First-principles data

We ran DFT-r2SCAN on a neutral indium monovacancy in Y₃InO₆ (space group R3̄, #148) and found that its net moment change per monovacancy (ΔM_vac) is 1 Bohr magnetons.
We ran DFT-r2SCAN on a (103)-oriented GdMn₂Ge₂ surface (space group I4/mmm, #139) and found that its adsorption energy of the undissociated NH₃ molecule with the r²SCAN meta-GGA is -1.01 eV.
When a (111̄)-oriented Li₂B₂Se₅ surface (space group C2/c, #15) is calculated with r2SCAN+rVV10 (remark: perhaps lowered by a distortion), the surface energy γ is 0.51 J/m².
We ran DFT-r2SCAN on La₃Mg₄Rh₄ (space group Immm, #71) and found that its incompressibility is 75 GPa.
When SrMg6Si2 (space group P4/mmm) is calculated with DFT-r2SCAN, the modulus of rigidity (G) is 34 GPa and the Young's modulus E is 82 GPa.
We ran DFT-PBEsol on Zr₂CN (space group R3̄m, #166) and found that its crystallographic density D_x is 7.05 g/cc, its energy relative to competing phases is 8 meV atom⁻¹ and its DOS at the Fermi level is 0.25 per eV per atom.
When Cu₃Ta₁₄S₂₄ (space group P1, #1) is calculated with r2SCAN+rVV10, the incompressibility is 109 GPa.
When a dilute Ag solute in YTa2N4 (space group Cmcm) is calculated with DFT-r2SCAN, the dissolution energy of silver is 1.87 eV, the Ag solution enthalpy at saturation is 1.87 eV and the volume change per Ag solute atom is 0.8 Å^3.
We ran r2SCAN+rVV10 on a (101)-oriented Er₂MgSe₄ surface (space group Pnma, #62) (against: water) (remark: about 1.5 eV more on a face of like energy; 4f levels left out) and found that its ionization potential (semilocal DFT) is 5.26 eV and its depth of the conduction band minimum below the vacuum level in semilocal DFT is 2.83 eV.
When Fe₃Zn (space group Fm3̄m, #225) is calculated with DFT-r2SCAN, the V/N is 12.2 Å³ per atom.
We ran DFT-r2SCAN on Cu₃FeS₄ (space group I4̄2m, #121) and found that its incompressibility is 85 GPa.
When Ag₃AsSe₄ (space group Pmn2₁, #31) is calculated with DFT-HSE06, the magnetic moment is 0.00 μB per atom.